Simulation summary

When a surface Mo atom (bonded to 10 Mo, and to 3 C of the adsorbate; 0.1 Å above the adsorbate-free surface's top heavy atom) beside reacted thiophene (rearranged) on bare Mo(110) (coverage 0.89 per nm²) is calculated with r²SCAN on r²SCAN+rVV10 geometries (remark: other products may be lower), the ground-state QTAIM charge of Mo is 0.31 e and the net Bader charge of the core-ionized molybdenum atom, core-hole charge included is -0.15 e.
We ran r²SCAN on r²SCAN+rVV10 geometries on a Mo atom (in ClH3MoO3; bonded to 3 O and Cl, and to 2 O of the surface) of the adsorbed product of the step O-MoCl2(OH)2* + H2O → O-MoCl(OH)3* + HCl (earlier: MoCl5 binds at O-H and loses Cl as HCl, then H2O replaces the grafted group's Cl with OH, releasing HCl (twice)) on α-cristobalite SiO2 (101) with silanol number α_OH = 4.9 nm⁻² (single silanols) (areal coverage of 0.61 per square nanometer) (remark: the product may have lower forms) and found that its ground-state QTAIM charge of Mo is 2.55 e, its net Bader charge of the core-ionized molybdenum atom, core-hole charge included is 2.31 e, its m_spin at the Mo site (ground state) is 0.85 μB, its Mo local magnetic moment (spin part, with core hole) is 0.74 μB and its extra electrons in the adsorbate's Bader volumes with the core hole relative to the ground state (overestimate of charge transfer) is 0.37.
When a Mo atom (in ClMoO2; bonded to 2 O and Cl, and to 2 N and Ga of the surface) of the adsorbed product of the step MoO2Cl2 → MoO2Cl* + Cl* on bare GaN(10-10) (coverage 1.01 per nm²) is calculated with r²SCAN on r²SCAN+rVV10 geometries (remark: the product may have lower forms; less sure, as electrons probably drifted into a level that the hole pulls down), the net Bader charge of the core-ionized molybdenum atom, core-hole charge included is 2.08 e and the extra electrons in the adsorbate's Bader volumes with the core hole relative to the ground state (overestimate of charge transfer) is 0.80.
We ran r2SCAN on Sc-site Mo at the (111) superlattice intrinsic stacking fault in intermetallic Al3Sc (space group Pm-3m, cubic) (R = 1/3[-1-12]) and found that its molybdenum Bader net charge at the nearest site to the fault plane is -1.51 e, its nearest-neighbor distance of Mo on the site nearest the fault plane is 2.741 Å, its QTAIM charge of Mo at a site remote from the fault is -1.27 e, its Mo nearest-neighbour distance far from the fault plane is 2.834 Å and its relaxation volume far from the fault is -10.8 Å^3.
We ran r2SCAN on Cl on S's site next to O on S's site in 2H-MoS2 (space group P63/mmc) (2H polytype, at the measured lattice, charge +1, atom: Mo with 1 O at 2.05 Å, 4 S at 2.39 Å and 1 Cl at 2.48 Å, 2.1 Å from the defect) and found that its Mo Bader charge q (ground state) is 1.40 e and its Mo Bader charge variation ΔQ with respect to the perfect lattice is 0.14 e.
When Mo on Ru's site at the coherent twin boundary on (111) in Ru (space group Fm-3m) is calculated with r2SCAN, the molybdenum Bader net charge at the nearest site to the fault plane is 0.86 e, the nearest-neighbor distance of Mo on the site nearest the fault plane is 2.654 Å, the QTAIM charge of Mo at a site remote from the fault is 0.84 e, the Mo nearest-neighbour distance far from the fault plane is 2.687 Å and the relaxation volume far from the fault is 2.0 Å^3.
We ran r2SCAN on Mo_Al at the (110) APB in intermetallic NiAl (space group Pm-3m, cubic) (shift vector 1/2[1-11], laterally offset from the ideal fault structure) and found that its molybdenum Bader net charge at the nearest site to the fault plane is 0.10 e, its nearest-neighbor distance of Mo on the site nearest the fault plane is 2.475 Å, its QTAIM charge of Mo at a site remote from the fault is 0.46 e, its Mo nearest-neighbour distance far from the fault plane is 2.492 Å and its relaxation volume far from the fault is 4.6 Å^3.
We ran r2SCAN on an extra Mo atom in amorphous Ta4N (relaxed from the largest voids, mean over sites) (remark: a learned potential made the glass) and found that its net Bader charge on Mo at the saddle point of the lowest-barrier jump is -0.05 e, its V_B(Mo) at the TS of the lowest-E_a hop is 17.8 Å^3, its magnetic moment of Mo at the saddle point of the jump with the lowest migration barrier is 0.0 μB and its nearest-neighbor distance of Mo at the saddle point of the lowest-barrier hop is 2.20 Å.
We ran r²SCAN on r²SCAN+rVV10 geometries on a Mo atom (in C5MoO5; bonded to 5 C, and to O of the surface) of the adsorbed product of the step Mo(CO)6 → Mo(CO)5* + CO on hydroxylated monoclinic HfO2(-111) surface (2.3 terminal OH/nm², 2.3 bridging OH/nm²) (areal coverage of 0.76 per square nanometer) (remark: the product may have lower forms) and found that its ground-state QTAIM charge of Mo is 1.45 e, its net Bader charge of the core-ionized molybdenum atom, core-hole charge included is 1.18 e and its extra electrons in the adsorbate's Bader volumes with the core hole relative to the ground state (overestimate of charge transfer) is 0.17.
We ran r²SCAN on r²SCAN+rVV10 geometries on a Mo atom (in ClMoO2; bonded to 2 O and Cl, and to Cu of the surface) of the adsorbed product of the step MoO2Cl2 → MoO2Cl* + Cl* on adsorbate-free Cu(111) (areal coverage of 1.14 per square nanometer) (remark: the product may have lower forms) and found that its ground-state QTAIM charge of Mo is 1.91 e, its net Bader charge of the core-ionized molybdenum atom, core-hole charge included is 1.46 e and its extra electrons in the adsorbate's Bader volumes with the core hole relative to the ground state (overestimate of charge transfer) is 1.19.
We ran r²SCAN on r²SCAN+rVV10 geometries on a Mo atom (in Cl2MoO; bonded to O and 2 Cl, and to 2 Co of the surface) of the adsorbed product of the step MoO2Cl2 → MoOCl2* + O* on adsorbate-free Co(0001) (areal coverage of 1.19 per square nanometer) (remark: the product may have lower forms) and found that its ground-state QTAIM charge of Mo is 1.50 e, its net Bader charge of the core-ionized molybdenum atom, core-hole charge included is 1.08 e, its m_spin at the Mo site (ground state) is -0.50 μB, its Mo local magnetic moment (spin part, with core hole) is -0.75 μB and its extra electrons in the adsorbate's Bader volumes with the core hole relative to the ground state (overestimate of charge transfer) is 1.25.
We ran r2SCAN on an extra Mo atom in borosilicate glass with four B to 15 Si (charge +2, mean over cells' lowest sites) (remark: the glass is a bond-switching model) and found that its net Bader charge of Mo is 1.50 e and its M_tot is 4 μB.
We ran r²SCAN on r²SCAN+rVV10 geometries on a Mo atom (in F5Mo; bonded to 5 F, and to O of the surface) of reacted MoF6 (split into F5Mo (on O and Ti) and F (on Ti)) on clean anatase TiO2(101) surface (areal coverage of 0.86 per square nanometer) (remark: other products may be lower) and found that its ground-state QTAIM charge of Mo is 3.08 e.
We ran r2SCAN on molybdenum interstitial in amorphous Si2N2O (in charge state +1, mean value across supercells) (remark: a learned potential made the glass; the guest binds to a flaw of the glass in some cells) and found that its Bader net charge q_B of Mo at the initial site of the migration path is 1.44 e, its net spin moment at the start of migration is 2.3 μB, its closest-atom distance from Mo at the starting site for migration is 1.92 Å and its distortion energy of the amorphous matrix in the initial state of migration is 5.50 eV.
We ran r²SCAN+rVV10 on single Mo atom on free-standing monolayer 1H-WS2 with a V_WS6 vacancy complex (one W and its six S neighbours missing) (in its adsorbed configuration) and found that its net Bader charge of Mo is 0.54 e, its m_Hirshfeld(Mo) is 0.71 μB, its M_tot is 2 μB, its shortest Mo–S interatomic distance is 2.32 Å and its shortest Mo–W interatomic distance is 2.71 Å.
When single Mo atom on freestanding pristine monolayer 1H-MoSe2 (in its adsorbed configuration) is calculated with r²SCAN+rVV10, the net Bader charge of Mo is 0.48 e, the m_Hirshfeld(Mo) is 4.66 μB, the M_tot is 6 μB and the shortest Mo–Se interatomic distance is 2.71 Å.
We ran r2SCAN on Mo on Ta's site in amorphous Ta4N5 (mean over sites) (remark: a learned potential made the glass) and found that its net Bader charge of Mo is 1.25 e, its QTAIM atomic volume of Mo is 13.6 Å^3, its magnetic moment on Mo is 0.0 μB and its distance between Mo and the closest atom is 2.07 Å.
We ran r2SCAN on a Mo_{Al} center in Ti2AlN (titanium aluminum nitride) (space group P6_3/mmc, hexagonal) and found that its Mo Bader charge is -1.64 e, its magnetic moment on the Mo atom is 0.0 μB, its Ω_rel is 0.0 Å^3, its d_min(Mo-Ti) is 2.81 Å and its d_min(Mo-Al) is 2.93 Å.
When an extra Mo atom in amorphous silicon oxycarbide with 9% C and no H (charge 0, mean over cells) is calculated with r2SCAN (remark: the glass is a bond-switching model), the Bader net charge q_B of Mo at the initial site of the migration path is 1.08 e, the net spin moment at the start of migration is 4 μB, the closest-atom distance from Mo at the starting site for migration is 2.04 Å and the distortion energy of the amorphous matrix in the initial state of migration is 4.12 eV.
When a Mo atom (in ClMoO2; bonded to 2 O and Cl, and to Si of the surface) of the adsorbed product of the step Si-H* + MoO2Cl2 → Si-MoO2Cl* + HCl on fully H-covered 4H-SiC(0001) (one adatom on each surface Si site) (areal coverage of 1.02 per square nanometer) is calculated with r²SCAN on r²SCAN+rVV10 geometries (remark: the product may have lower forms; less sure, as electrons probably drifted into a level that the hole pulls down), the net Bader charge of the core-ionized molybdenum atom, core-hole charge included is 1.69 e and the extra electrons in the adsorbate's Bader volumes with the core hole relative to the ground state (overestimate of charge transfer) is 0.61.
We ran r2SCAN on an extra molybdenum atom in porous organosilicate glass (SiCOH) with a 2:3 methyl-to-Si ratio (in charge state 0, mean value across supercells) (remark: the glass is a bond-switching model; a saddle is unconfirmed) and found that its Bader net charge q_B of Mo at the top of the migration barrier is 0.56 e, its net spin moment at the migration saddle point is 4 μB, its closest-atom distance from Mo in the transition-state configuration for migration is 1.83 Å and its strain energy of the glass at the transition state of migration is 4.43 eV.
When molybdenum interstitial in amorphous Pd80Si20 (inserted into the largest voids, then relaxed, average over sites) is calculated with r2SCAN (remark: a learned potential made the glass), the q_Bader(Mo) at the energy minimum is 0.96 e, the Bader volume of Mo at its equilibrium site is 13.5 Å^3, the magnetic moment of Mo at rest is 0.0 μB and the relaxed NN distance around Mo is 2.47 Å.
When one Mo atom on free-standing monolayer 1H-MoS2 with a vacancy of one Mo and three of its S neighbours (cut from the upper face) (landing site for approach from below) is calculated with r²SCAN+rVV10, the net Bader charge of Mo is 0.85 e, the m_Hirshfeld(Mo) is 0.34 μB, the M_tot is 0 μB, the shortest Mo–S interatomic distance is 2.33 Å and the shortest Mo-Mo distance is 2.96 Å.
We ran r2SCAN on Mo substituting for Pt at the unstable stacking fault for 1/6[11-2] slip on (111) in Pt (space group Fm-3m, cubic) and found that its molybdenum Bader net charge at the nearest site to the fault plane is 1.36 e, its nearest-neighbor distance of Mo on the site nearest the fault plane is 2.726 Å, its QTAIM charge of Mo at a site remote from the fault is 1.37 e, its Mo nearest-neighbour distance far from the fault plane is 2.734 Å and its relaxation volume far from the fault is -0.3 Å^3.